Simulation summary

formula	case	method	remark	result
amorphous Si$_{3}$N$_{4}$ surface with 4.3 NH$_{2}$ nm⁻² and 4.3 NH nm⁻²	reaction [CHO2]* + Hf(NMe2)4 → NMe2* + [CHO2]Hf(NMe2)3 (Hf(NMe2)4 = tetrakis(dimethylamido)hafnium) at a full inhibitor layer of HCOOH (bound by HCOOH + NH2* → CHO2* + NH3; 4.3 per nm²), supercell area of 1.16 nm²	optB88-vdW//r2SCAN+rVV10	not checked against measurements; an unconfirmed saddle; its edge-sharing tetrahedra may be unusually reactive; one patch of a glass that a learned potential made; other bonds change too; the slab has a lower form	transition-state energy referenced to the reactants at infinite separation -0.44 eV; surface reaction barrier starting from the adsorbed state 0.79 eV
amorphous SiO$_{2}$ with 4.1 OH/nm²	reaction O-H* + WCl5 → O-WCl4* + HCl at a full inhibitor layer of (dimethylamino)trimethylsilane (bound by SiMe3(NMe2) + H* → SiC3H9* + C2H7N; 2.8 per nm²), less one molecule per cell,, supercell area of 1.45 nm²	HSE06-D3(BJ)//r2SCAN+rVV10	not checked against measurements; from a constrained structure, not a true saddle; one patch of a glass that a learned potential made; the slab has a lower form	transition-state energy referenced to the reactants at infinite separation -0.21 eV; surface reaction barrier starting from the adsorbed state 0.77 eV; shift of the transition-state energy by the inhibitor, inhibited less uninhibited surface, each at its best site 0.34 eV
W (110), bare	reaction HfCp(NMe2)3 → C11H22HfN3* + H* (by C-H scission; HfCp(NMe2)3 = (cyclopentadienyl)tris(dimethylamido)hafnium) at a full inhibitor layer of butylamine (bound by BuNH2 → C4H10N* + ½ H2; 6.1 per nm²), less one molecule per cell,, supercell area of 1.48 nm²	rev-vdW-DF2//r2SCAN+rVV10	not checked against measurements; from a constrained structure, not a true saddle; the inhibitors move aside, over an unknown barrier	transition-state energy referenced to the reactants at infinite separation 5.24 eV; surface reaction barrier starting from the adsorbed state 5.88 eV; shift of the transition-state energy by the inhibitor, inhibited less uninhibited surface, each at its best site 7.91 eV
Ru (0001), bare	reaction Hf(OtBu)4 → Hf(OtBu)3* + OtBu* (Hf(OtBu)4 = tetrakis(tert-butoxo)hafnium) at a full inhibitor layer of pyridine (bound by pyridine → pyridine*; 2.5 per nm²), supercell area of 1.57 nm²	r2SCAN+rVV10	not checked against measurements; the inhibitors move aside, over an unknown barrier	transition-state energy referenced to the reactants at infinite separation 0.71 eV; surface reaction barrier starting from the adsorbed state 1.94 eV; shift of the transition-state energy by the inhibitor, inhibited less uninhibited surface, each at its best site 3.15 eV; energy change of reaction from isolated reactants to adsorbed products -0.04 eV
amorphous Al$_{2}$O$_{3}$ with 7.2 OH/nm²	reaction O-H* + Ru(tmm)(CO)3 → O-Ru(CO)3(tmm·H)* (Ru(tmm)(CO)3 = tricarbonyl(trimethylenemethane)ruthenium) at a full inhibitor layer of acetylacetone (enol) (bound by Hacac + OH* → C5H7O2* + H2O; 3.6 per nm²), less one molecule per cell,, supercell area of 1.11 nm²	ωB97M-V//r2SCAN+rVV10	not checked against measurements; an unconfirmed saddle; one patch of a glass that a learned potential made; the slab has a lower form	transition-state energy referenced to the reactants at infinite separation 1.45 eV; surface reaction barrier starting from the adsorbed state 1.98 eV; shift of the transition-state energy by the inhibitor, inhibited less uninhibited surface, each at its best site 0.81 eV